At the HSE06 ΔSCF on r2SCAN+rVV10 geometries level, a surface O atom (bonded to H and Hf, and to Ti of the adsorbate; 2.0 Å below the adsorbate-free surface's top heavy atom; one of 2 alike) beside intact adsorbed TiF4 on a-HfO2 functionalized with OH at 6.7 groups/nm² (at a coverage of 0.84/nm²) (remark: its lab check passed, but had no case like this; one small patch, and a learned potential made the glass; partly dissociated, with a bond stretched by over 18%; a bond of the surface opens) shows an E_B(O 1s) (adsorbate-free surface E_vac = 0, calibrated to one experimental line) of 536.15 eV and an O 1s binding energy shift relative to the substrate peak of 1.80 eV. According to r2SCAN ΔSCF on r2SCAN+rVV10 geometries, a surface O atom (bonded to Si, and to Al of the adsorbate; 0.3 Å below the adsorbate-free surface's top heavy atom) beside the adsorbed product of the step O-AlEt2* → O-Al(CH2CH2)* + C2H6 (earlier: AlEt3 monomer binds at O-H and loses Et as C2H6) on α-cristobalite SiO2(101) with 4.9 single silanols per nm² (coverage 0.61 per nm²) (remark: its lab check passed, but had no case like this; the product may have lower forms) has an E_B(O 1s) (adsorbate-free surface E_vac = 0, calibrated to one experimental line) of 536.94 eV, an O 1s binding energy shift relative to the substrate peak of -1.03 eV, an initial-state O 1s chemical shift referenced to the substrate signal of -0.89 eV and a final-state term of ΔE_B(O 1s) relative to the substrate peak of -0.14 eV. At the r2SCAN ΔSCF on r2SCAN+rVV10 geometries level, a surface O atom (bonded to 5 La; 3.3 Å below the adsorbate-free surface's top heavy atom) beside the adsorbed product of the step O-AlCl2* + H2O → O-AlCl(OH)* + HCl (earlier: AlCl3 monomer binds at O-H and loses Cl as HCl) on hydroxyl-terminated hexagonal La2O3(0001) with a surface OH density of 10.0 nm⁻² (at a coverage of 0.83/nm²) (remark: its lab check passed, but had no case like this; one of several forms of this termination; the surface is metastable, as it has a lower form; the product may have lower forms; a little less sure, as it converged slowly) shows an E_B(O 1s) (adsorbate-free surface E_vac = 0, calibrated to one experimental line) of 531.62 eV. At the r2SCAN ΔSCF on r2SCAN+rVV10 geometries level, a surface O atom (bonded to 2 Ga, and to Si of the adsorbate; 0.6 Å below the adsorbate-free surface's top heavy atom) beside the adsorbed product of the step O-H* + Si2Cl6 → O-Si(SiCl3)Cl2* + HCl (SiCl3 = trichlorosilyl) on hydroxylated β-Ga2O3(010), with 5.8 terminal OH and 5.8 bridging OH per nm² (coverage 0.73 per nm²) (remark: its lab check passed, but had no case like this; the product may have lower forms) shows an E_B(O 1s) (adsorbate-free surface E_vac = 0, calibrated to one experimental line) of 536.25 eV, an O 1s binding energy shift relative to the substrate peak of 0.51 eV, an initial-state O 1s chemical shift referenced to the substrate signal of 0.19 eV and a final-state term of ΔE_B(O 1s) relative to the substrate peak of 0.32 eV.